Computed values

Formula  Space group  Theory  net magnetic moment μ [μB per atom]
Ag3PaO4  #12  r²SCAN  0.00